the gas-phase dissociative ionization e⁻ + MoO2(NH2)(iPr-amd) → MoO2(NH2)⁺ + iPr-amd + 2 e⁻ (iPr-amd: N,N'-diisopropylacetamidinato) was studied in r²SCAN-D4//ωB97X-D3(BJ) (remark: not checked against measurements), where its thermochemical threshold at 0 K equals 12.15 eV.